Calculated properties

[r2SCAN on HSE06 geometries] wurtzite GaN (space group P63mc), As on Ga's site, charge +1, spin 1/2, about C3v symmetry, nucleus: N with 3 Ga at 1.93 Å and 1 As at 2.16 Å, with the most spin (remark: this charge is never the stable one): ¹⁴N nuclear quadrupole coupling constant = 1.07 MHz, N↑ − N↓ in the atom's Voronoi cell = 0.336 electrons